When an Ag<sub>Si</sub> center in 3C-SiC (space group No. 216) (3C polytype, charge 0, spin 3/2, about Td symmetry, nucleus: Ag with 4 C at 2.14 Å, part of the defect and with the most spin) is calculated with r2SCAN on HSE06 geometries, the net spin on the atom (in its Voronoi cell) is 0.445 electrons.

We ran DFT-HSE06 on a Ti<sub>Mo</sub> center in 2H-MoS<sub>2</sub> (net magnetization 0 μB (q = 0), 1 μB (q = -1)) (remark: such barriers missed their lab check, and real ones can be far lower) and found that its classical capture barrier from the configuration-coordinate curves (hole capture at charge -1) is 0.57 eV and its Marcus capture barrier (hole capture at charge -1) is 0.43 eV.

When Sr<sub>5</sub>Ti<sub>4</sub>O<sub>13</sub> in the Ruddlesden-Popper structure with 4 substitutional Ba on the Sr sublattice per 2-formula-unit cell (most stable configuration found, relaxed to zero stress, Fmm2 symmetry) is calculated with DFT-PBEsol (remark: not checked against measurements), the lowest zone-center optical phonon (44-atom cell, no LO-TO splitting) is 53 cm-1 and the highest zone-center optical phonon (44-atom cell, no LO-TO splitting) is 798 cm-1.

We ran HSE06 ΔSCF on r2SCAN+rVV10 geometries on an O atom (in C5H7NiO2; bonded to C and Ni; one of 2 alike) of the adsorbed product of the step Si-H* + Ni(acac)2 → Si-Ni(acac)* + Hacac on Si(100)-(2×1):H with H–Si–Si–H dimers (adsorbate coverage of 0.85 per nm²) (remark: its lab check passed, but had no case like this; the product may have lower forms) and found that its core-level O 1s binding energy (from the vacuum level of the adsorbate-free surface, calibrated to one measured line) is 535.73 eV.

When an ordered monolayer of C6H6O (R-OH → RO* + H*, R = phenyl, H* on a surface anion) on bare tetragonal SrTiO3(001), SrO-ended (4.95 molecules/nm², 3 per cell) is calculated with optB88-vdW on rev-vdW-DF2 geometries (remark: this kind of calculation missed its lab check; such changes were mostly too negative), the change in work function on coating (the step in the vacuum level, with no band bending) is 2.79 eV.

When Ga on Zr's site next to Sr on Zr's site in monoclinic ZrO2 (space group P21/c) (charge -3, atom: Ga with 6 O at 1.87 to 2.24 Å, part of the defect) is calculated with HSE06 ΔSCF on r2SCAN geometries (remark: such values missed their lab check, which had only other elements), the core-level Ga 2p binding-energy shift (relative to Ga on Zr's site at charge -1) is -0.53 eV.

We ran harmonic transition-state theory on optB88-vdW//rev-vdW-DF2 on the reaction Al(CH3CH(CH2)CH3)2* + Ti(N(CH3)2)2Cl2* → Al(CH3CH(CH2)CH3)2Cl* + Ti(N(CH3)2)2Cl* on Al-terminated Al3Ti(110) (remark: the same calculation in rev-vdW-DF2 missed its lab check on barriers; close to its periodic image, so may depend on the cell's size; only an estimate, as no saddle converged) and found that its log10 of the forward rate constant in s⁻¹ (200 °C, per site at unit coverages) is 5.8, its log10 of the forward rate constant in s⁻¹ (300 °C, per site at unit coverages) is 7.1, its log10 of the forward rate constant in s⁻¹ (400 °C, per site at unit coverages) is 7.9 and its log10 of the backward rate constant in s⁻¹ (300 °C, per site at unit coverages) is 6.7.

We ran DFT-r2SCAN on a Zn<sub>W</sub> center in W (space group No. 223) (energetically preferred site among the inequivalent ones) and found that its Bader charge of Zn is -0.25 e, its magnetic moment of Zn is 0 μB, its relaxation volume is -3.6 Å³ and its shortest Zn-W distance is 2.80 Å.

When the reaction Cu(dmap)2* → Cu(dmap)* + dmap* on Al/Cu-terminated η2-CuAl(001) (axes b < c < a) (dmap: 1-dimethylamino-2-propoxide) is calculated with harmonic transition-state theory on rev-vdW-DF2 (remark: this method missed its lab check on barriers; the saddle has no imaginary mode on a rigid slab; it probably has a faster way to split), the log10 of the forward rate constant in s⁻¹ (200 °C) is 8.0, the log10 of the forward rate constant in s⁻¹ (300 °C) is 9.1, the log10 of the forward rate constant in s⁻¹ (400 °C) is 9.9, the log10 of the backward rate constant in s⁻¹ (300 °C, per site at unit coverages) is 2.4 and the log10 of the reaction probability per collision from the gas (300 °C) is 0.0.

When the (C<sub>Si</sub>–Ti<sub>Si</sub>) defect complex in beta-Si<sub>3</sub>N<sub>4</sub> (charge +1, spin 1/2, about C1 symmetry, nucleus: N with 2 Si at 1.72 Å and 1 Ti at 1.88 Å, 2.77 Å from the atom with the most spin) is calculated with PBEsol on HSE06 geometries, the isotropic ¹⁴N hyperfine coupling a is 5.66 MHz, the axial ¹⁴N hyperfine coupling b (A∥ = a + 2b) is 5.35 MHz, the quadrupole coupling eQVzz/h of ¹⁴N is 0.68 MHz and the net spin on the atom (in its Voronoi cell) is 0.103 electrons.

When the (S<sub>O</sub>–Vac<sub>O</sub>) defect complex in monoclinic HfO<sub>2</sub> (ground-state configuration in each charge state) is calculated with DFT-HSE06 (remark: the supercell may bias an open shell's anisotropy; not checked against measurements), the lowest principal value of the elastic dipole (positive if it expands the crystal) (charge +1, Fermi level at the valence band top) is -2.3 eV, the middle principal value of the elastic dipole (positive if it expands the crystal) (charge +1, Fermi level at the valence band top) is 7.7 eV and the highest principal value of the elastic dipole (positive if it expands the crystal) (charge +1, Fermi level at the valence band top) is 13.0 eV.

When a Cu<sub>La</sub> center in A-La<sub>2</sub>O<sub>3</sub> (net magnetization 0 μB (q = 0), 1 μB (q = -1)) is calculated with HISS (remark: it has rearranged away from the named sites; the host also self-traps holes; such barriers missed their lab check, and real ones can be far lower), the classical capture barrier from the configuration-coordinate curves (hole capture at charge -1) is 0.04 eV and the Marcus capture barrier (hole capture at charge -1) is 0.03 eV.

We ran DFT-HSE06 on interstitial Mn in zinc-blende SiGe (space group F-43m) (an ordered alloy, charge 0, spin 3/2, about C3v symmetry, nucleus: Mn with 4 Si at 2.43 to 2.53 Å and 6 Ge at 2.77 to 2.86 Å, part of the defect and with the most spin) (remark: transition-metal guests' couplings missed their lab check; the ground state is unsure; the orbital term is left out, and may be large) and found that its principal ⁵⁵Mn hyperfine value (smallest in size) is -125 MHz, its principal ⁵⁵Mn hyperfine value (middle in size) is -154 MHz, its principal ⁵⁵Mn hyperfine value (largest in size) is -154 MHz and its core-polarization part of the isotropic ⁵⁵Mn hyperfine coupling is -290 MHz.

We ran DFT-r2SCAN on the (Be<sub>Ga</sub>–Zn<sub>Ga</sub>) defect complex in wurtzite GaN (space group No. 186) (net magnetization 1 μB (q = -1), 0 μB (q = -2)) (remark: the pair isn't bound at some charges; this method missed its lab check) and found that its transition level above valence band (-1/-2) is 0.68 eV and its transition level below conduction band (-1/-2) is 1.69 eV.

We ran DFT-HSE06 on a vanadium-for-Sn substitution in cassiterite (SnO<sub>2</sub>) (ground-state configuration in each charge state) (remark: the supercell may bias an open shell's anisotropy; not checked against measurements) and found that its lowest principal value of the elastic dipole (positive if it expands the crystal) (charge -1, Fermi level at the valence band top) is -4.3 eV, its middle principal value of the elastic dipole (positive if it expands the crystal) (charge -1, Fermi level at the valence band top) is -3.9 eV and its highest principal value of the elastic dipole (positive if it expands the crystal) (charge -1, Fermi level at the valence band top) is -2.5 eV.

We ran r2SCAN on r2SCAN+rVV10 geometries on a Si atom (in ClH2Si; bonded to 2 H and Cl, and to O of the surface) of reacted SiH2Cl2 (split into ClH2Si (on O and Ti) and Cl (on Ti)) on TiO<sub>2</sub>(101) (anatase, clean surface) (adsorbate coverage of 0.86 per nm²) (remark: other products may be lower) and found that its Bader charge of Si (ground state) is 2.82 e, its Bader charge of Si (with the core hole, counting its charge) is 2.28 e and its adsorbate's gain of Bader electrons with the core hole (which overstates the charge transfer) is 0.32.

When the (F<sub>i</sub>–Vac<sub>Al</sub>) defect complex in CuAl<sub>2</sub> (space group No. 140) is calculated with DFT-r2SCAN (remark: not checked against measurements), the formation energy relative to that of F's most stable site (extreme Cu-rich limit, where a native defect costs no energy) is 0.38 eV, the formation energy relative to that of F's most stable site (extreme Al-rich limit, where a native defect costs no energy) is 0.82 eV and the formation energy relative to that of F's most stable site (chemical potentials midway between their two extremes) is 0.60 eV.

We ran DFT-r2SCAN on Li<sub>i</sub> diffusion in Mo<sub>3</sub>Si (space group No. 223) (remark: not checked against measurements) and found that its migration barrier (in all three dimensions) is 0.46 eV and its solution energy at the highest saddle (against bulk Li) is 5.68 eV.

We ran transition-state theory on PBEsol with r2SCAN+rVV10's prefactor on a single sulfur atom on the (110) face of aluminum (remark: the same calculation in r2SCAN+rVV10 missed its lab check on barriers) and found that its rate per path of hopping in the second easiest direction (25 °C) is 280000 s⁻¹, its rate per path of hopping in the second easiest direction (100 °C) is 7.2e+06 s⁻¹, its rate per path of hopping in the second easiest direction (250 °C) is 2.9e+08 s⁻¹ and its rate per path of hopping in the second easiest direction (400 °C) is 2.2e+09 s⁻¹.

We ran DFT-HSE06 on the (Ga<sub>Si</sub>–Cu<sub>i</sub>) defect complex in quartz (SiO<sub>2</sub>) (space group No. 154) (charge +1, spin 1/2, about C1 symmetry, nucleus: Si with 4 O at 1.59 to 1.64 Å, 2.82 Å from the atom with the most spin) (remark: the isotropic part lacks core polarization) and found that its isotropic ²⁹Si hyperfine coupling a is 2.19 MHz and its axial ²⁹Si hyperfine coupling b (A∥ = a + 2b) is 0.56 MHz.

When the gas-phase reaction CH2CCHCHCHCCH → CHCCHCCHCCH + H2 is calculated with rev-vdW-DF2//PBE0-D3(BJ) (remark: not checked against measurements), the reaction enthalpy at 298 K is 202.7 kJ/mol.

We ran DFT-r2SCAN on an O atom (neighbours Ga at 1.92 Å (which has 4 O), Ga at 1.96 Å (4 O), Ga at 1.97 Å (4 O), In at 2.45 Å (6 O); 2.22 Å from the defect) at an O vacancy (charge +2; the missing O was bonded to 1 In and 2 Ga; nearest metals Ga at 1.9 Å, Ga at 2.1 Å, In at 2.1 Å, In at 3.3 Å and Ga at 3.5 Å) in amorphous phase of In-Ga-Zn-O with 3:2:1 cation stoichiometry (remark: not checked against measurements; a learned potential made the glass; includes a lasting rearrangement of the glass; without the cell's charged background, about 0.2 eV higher per unit of positive charge; with the core hole its sign may differ) and found that its initial-state O 1s binding-energy shift (relative to its element's mean in the defect-free film) is 1.42 eV and its initial-state O 1s binding-energy shift (relative to the same atom without the defect) is 1.34 eV.

When the cleavage of the Sc–N bond by H<sub>3</sub>PO<sub>4</sub> in water for the Sc(OH)F(H<sub>2</sub>O)-NHSc(OH)<sub>2</sub>(H<sub>2</sub>O) cluster model of ScN (3 additional explicit waters, etchant concentration 1 mol/L, via initial coordination of the entering group to the metal) is calculated with ωB97M-V/SMD//B3LYP-D4 (remark: this method missed its lab check; the metal has fewer neighbors than in many solids, so may react far more easily than its film; the metal may hold too few waters; ωB97M-V's barriers on metals are below measured ones; forms with a further bridge, which can be much lower, were left out), the Gibbs energy barrier at 25 °C (largest rise from the reactants or any minimum reached first, even off the path) is 54.5 kJ/mol and the log10 of the Eyring rate per bond in s⁻¹ (25 °C, 1 mol/L of etchant) is 3.3.

When the short-circuited W(110)/Pca2_1-HfO<sub>2</sub>(001)/W(110) heterostructure (8 cation planes thick, bcc W strained to fit the film, abrupt single-domain model, polarization counted from cubic fluorite, with 1/2 O removed and 1/2 N added for each outermost cation at its top interface, polarized away from the top interface) is calculated with TASK on r2SCAN+rVV10 geometries (remark: not checked against measurements), the shift of the top interface's electron barrier from the stoichiometric interface's is -0.07 eV.

We ran optB88-vdW//rev-vdW-DF2 on adsorbed SiH<sub>3</sub>CH<sub>3</sub> → adsorbed SiH<sub>2</sub>CH<sub>3</sub> + adsorbed H on Ni/Si-terminated NiSi(111) bearing 1.9 Me-amd ligands per nm² (1.54 nm² cell, Me-amd: N,N'-dimethylacetamidinate) (remark: not checked against measurements; the layer rearranges into a higher form than its reference, and a lower one may exist; the search may have missed a lower arrangement of the layer) and found that its reaction energy (each species adsorbed separately) is -0.92 eV.

We ran LC-ωPBE-D3(BJ)/SMD//B3LYP-D4 with no outer waters on the aqueous half-reaction [VOF<sub>2</sub>(H<sub>2</sub>O)<sub>3</sub>] + H⁺ + e⁻ ⇌ [VF<sub>2</sub>(OH)(H<sub>2</sub>O)<sub>3</sub>] (remark: the same calculation in ωB97M-V/SMD missed its lab check; the method's mean absolute error on like measurements is 0.44 V) and found that its standard reduction potential vs SHE is 0.51 V.

When the gas-phase dissociation Zr(NMe2)2⁺ → Zr(NMe2) + NMe2⁺ (rearranged) is calculated with ωB97M-V//ωB97X-D3(BJ) (remark: not checked against measurements; a ground state's spin is unsure), the dissociation energy at 0 K is 4.02 eV.

We ran DFT-r2SCAN on an O atom (bonded to 1 In and 3 Ga; to 1 In and 2 Ga without the defect; 3.67 Å from the defect) at interstitial H (charge -1; as a hydroxyl; nearest metals Ga at 2.6 Å, In at 2.7 Å, Ga at 2.8 Å, Ga at 3.1 Å and Ga at 3.2 Å) in amorphous indium gallium oxide with an atomic In:Ga ratio of 1:5 (remark: not checked against measurements; a learned potential made the glass; metals trap two of the electrons, and in HSE06 such forms are almost never as stable as charge +1; includes a lasting rearrangement of the glass; without the cell's charged background, about 0.2 eV higher per unit of positive charge; with the core hole its sign may differ) and found that its initial-state O 1s binding-energy shift (relative to its element's mean in the defect-free film) is 0.14 eV and its initial-state O 1s binding-energy shift (relative to the same atom without the defect) is 0.19 eV.

We ran DFT (LDA) on a bilayer of ZrSSe (S-Zr-Se from the bottom) on ZrSSe (Se-Zr-S from the bottom) in AcB CaB stacking (stacking sequence read from the bottom up, capital letters denote anions) (remark: not checked against measurements) and found that its valence band maximum relative to the vacuum above is -5.929 eV and its conduction band minimum relative to the vacuum above is -5.509 eV.

We ran DFT-r2SCAN on N on O's site next to Y on Hf's site in HfSiO4 (space group I41/amd) (in its lowest form at each charge) (remark: not checked against measurements) and found that its relaxation volume (charge 0) is 11.3 Å³.

When an ordered monolayer of the thiol C10H5F17S (R-SH → RS* + ½ H2, R = 1H,1H,2H,2H-perfluorodecyl) on bare WC(0001), ending in W (3.42 molecules/nm², 1 per cell) is calculated with optB88-vdW on rev-vdW-DF2 geometries (remark: not checked against measurements), the reaction energy per molecule (from the uncoated surface and the gas, negative if favourable) is -3.56 eV.

We ran DFT (LDA) on Ge/Sn co-substituted Pca2₁ ZrO<sub>2</sub> (Ge on 6.25% of cation sites, Sn on 6.25% of cation sites) (0 GPa, Zr<sub>28</sub>Ge<sub>2</sub>Sn<sub>2</sub>O<sub>64</sub> quasirandom supercell, single configuration) (remark: not checked against measurements) and found that its lattice constant a is 5.237 Å, its lattice constant b is 4.994 Å and its lattice constant c is 5.025 Å.